## In3Ga2Sn3 (space group Immm)
r²SCAN results
average atomic basin volume of indium from Bader analysis: 24.6 Å^3
average atomic basin volume of gallium from Bader analysis: 20.7 Å^3
average atomic basin volume of tin from Bader analysis: 27.4 Å^3

## ordered Mg0.875Cd0.0625Zn0.0625O (space group Pmmm)
r²SCAN shifted to the HSE06 gap results
photon energy hν at the 1 per micron onset of direct absorption: 5.70 eV
computed excess of the optical onset over the energy gap: 1.60 eV
photon energy hν at the 10 per micron onset of direct absorption: 6.26 eV
direct absorption coefficient at 589 nm: 0.00 per μm
maximum theoretical PV efficiency for a 0.5-micrometer-thick absorber (direct absorption only): 0.0 %

## Ca3NiAl3Sn2 (space group P-62m)
r²SCAN results
bandwidth of hyperbolic dispersion: 0.00 eV
mean imaginary part of the interband dielectric function from 800 to 2500 nm: 28

## ordered SrPt2Ga0.5Al1.5 (space group P-4m2)
r²SCAN results
principal EFG component V_zz at the Sr site: 1.81 ×10²¹ V/m²
EFG asymmetry (Sr): 0.26
Sr quadrupolar coupling magnitude: 13.3 MHz
Sr NQR frequency ν_NQR (highest line): 2.21 MHz
principal EFG component V_zz at the Ga site: 0.90 ×10²¹ V/m²
EFG asymmetry (Ga): 0.00